Computed values

formula & system & theory & remark & result \\
\hline
alpha-Al₂O₃ & Zr-for-Al substitution (Zr_Al), zero charge, 1 unpaired e⁻, directional avg. & HSE06 (partly with r2SCAN force constants) + T-matrix and Boltzmann transport & the same calculation in r2SCAN missed its lab check; leaves out scattering by the defect's spin or reorientation & number density of defects degrading the 300 K lattice thermal conductivity by 10% 1.9e+19 per cm³; number density of defects degrading the 300 K lattice thermal conductivity by 50% 3.4e+20 per cm³ \\
reaction CO* → C* + O* on Si-terminated ZrSi2(021) (axes c < a < b) & - & rev-vdW-DF2 & this method missed its lab check & activation barrier relative to the adsorbed reactant 0.90 eV; apparent activation barrier, referenced to the gas-phase reactant -0.23 eV \\